Calculated properties

Task: estimate the PET-OMat-S (machine-learned potential) result for In<sub>2</sub>Lu<sub>6</sub>Zn (space group P-62m, #189).
Answer: elastic modulus C<sub>44</sub> 32.38 GPa, Voigt-Reuss-Hill Poisson ratio ν<sub>VRH</sub> 0.338, longitudinal sound speed in the polycrystalline material 2.937 km s⁻¹, transverse sound velocity v<sub>t</sub> of the polycrystalline aggregate 1.452 km s⁻¹ and Debye characteristic temperature from elastic data 163.4 K

Q: What does OFR2 give for CdGeNa<sub>2</sub>Se<sub>2</sub>Te<sub>2</sub> (space group Fmm2, #42) (remark: doubtful: the gap is so narrow that the bands may be inverted)?
A: The conduction-band effective mass is 0.18 m_0.

Q: What does DFT (r2SCAN) give for Mn8Sn (space group I4/mmm) (+2% uniaxial strain along [001], other dimensions held)?
A: The mean NN distance is 2.321 angstrom, the distance from manganese to the closest atom in its first coordination shell is 2.274 angstrom and the longest Mn bond length in the first coordination shell is 2.846 angstrom.

Task: estimate the BLYP result for NbSe<sub>3</sub>Sr (space group Pm-3m, #221).
Answer: formation energy -1.10 eV per atom

Q: What does DFT (PBEsol) give for NbAu3 (space group Pmmn) (remark: without LO-TO splitting)?
A: The maximum zone-center phonon frequency (no LO-TO splitting) is 190 1/cm.

Task: estimate the rev-vdW-DF2 result for Sc<sub>2</sub>Te (space group P-3m1, #164).
Answer: calculated band gap 0.00 eV

Task: estimate the rev-vdW-DF2 result for ordered Sn<sub>0.5</sub>Si<sub>3.5</sub>Ge<sub>3</sub>C (space group R3m, #160) ((0001) biaxial strain, ε<sub>∥</sub> = +1.6%, ε<sub>⊥</sub> = 0).
Answer: calculated band gap 0.00 eV

Task: estimate the DFT (PBEsol) result for Nb<sub>2</sub>O<sub>6</sub>Sr (space group Pbcn, #60) (remark: doubtful).
Answer: direction-averaged hole mass m<sub>h</sub> (harmonic mean) 3.763 m_0

Q: What does vdW-DF-C09 give for HfZr3P4 (space group P-6m2) (remark: doubtful: it includes the strain energy of another functional's geometry)?
A: The E − E(P3m1 ordering) is 0.031 meV per atom.

Q: What does DFT (r2SCAN) give for Hf3Nb3Pt2 (space group Pmm2) (-1.5% uniaxial strain along [010])?
A: The length of lattice vector a is 5.232 angstrom, the unit-cell edge length b is 5.251 angstrom, the lattice constant c is 5.278 angstrom, the crystallographic density D<sub>x</sub> is 13.79 g/cm3, the mean NN distance is 2.690 angstrom and the distance from niobium to the closest atom in its first coordination shell is 2.610 angstrom.

Task: estimate the DFT (r2SCAN) result for CaGeO<sub>6</sub>Se (space group P312, #149).
Answer: G<sub>Hill</sub> 69.00 GPa, polycrystalline Young's modulus (Hill) 175.8 GPa, elastic modulus C<sub>11</sub> 307.2 GPa, elastic modulus C<sub>12</sub> 123.5 GPa and elastic modulus C<sub>13</sub> 59.73 GPa

Q: What does RPA@PBEsol give for Hf2InGe (space group P4/mmm) (remark: doubtful: it includes the strain energy of another functional's geometry)?
A: The formation energy is -0.29 eV per atom.

Q: What does MACE-MPA-0 (machine-learned potential) give for La3B2C2O2 (space group C2/m) (remark: without LO-TO splitting)?
A: The maximum zone-center phonon frequency (no LO-TO splitting) is 971 1/cm.

Task: estimate the hybrid DFT (HSE06) result for CsNa<sub>2</sub>P (space group R3m, #160).
Answer: formation energy -0.29 eV per atom

Q: What does DFT (PBEsol) give for Na2MnSiSe4 (space group P-4) (+1% biaxial strain in the (100) plane, other dimensions held)?
A: The largest atomic spin magnetic moment is 4.045 Bohr magnetons, the strain energy per atom is 0.738 meV per atom and the mean in-plane stress (negative in compression) is 0.634 GPa.

Task: estimate the DFT (PBEsol) result for CoMn<sub>5</sub>Ni (space group R3m, #160) ((0001)-plane biaxial strain: -2%).
Answer: mean atomic volume 10.0 Å3/atom

Task: estimate the SevenNet-l3i5 (machine-learned potential) result for Ga4SiC4 (space group P63mc).
Answer: formation energy 0.28 eV per atom

Q: What does PBEsol+SOC give for AuRu<sub>2</sub>Y<sub>3</sub> (space group P4/mmm, #123)?
A: The density of states within about 0.2 eV of the Fermi energy is 0.510 states/eV per atom.

Task: estimate the hybrid DFT (HSE06) result for Mn3P (space group I-4) (-0.8% uniaxial strain along [001]).
Answer: net magnetic moment μ 2.26 Bohr magnetons per atom

Task: estimate the mBEEF result for V5Pd2 (space group I4/mmm) (on the lattice of Ta5Pd2).
Answer: density of states within about 0.2 eV of the Fermi energy 1.274 states/eV per atom

Task: estimate the SevenNet-l3i5 (machine-learned potential) result for AuNi<sub>9</sub>Si<sub>2</sub> (space group P4/mmm, #123).
Answer: mean atomic volume 11.4 Å3/atom

Task: estimate the TM result for ScNiO3 (space group R-3c).
Answer: density of states within about 0.2 eV of the Fermi energy 0.124 states/eV per atom, spin polarization around the Fermi energy 96.72 % and largest atomic spin magnetic moment 0.876 Bohr magnetons

Task: estimate the MACE-MPA-0 (machine-learned potential) result for Pt<sub>5</sub>Ru (space group C2/m, #12) (under 16 GPa).
Answer: mean atomic volume 14.5 Å3/atom

Task: estimate the evGW@r2SCAN result for H<sub>4</sub>Pb (space group C2/c, #15) (under 2 GPa).
Answer: calculated band gap 6.48 eV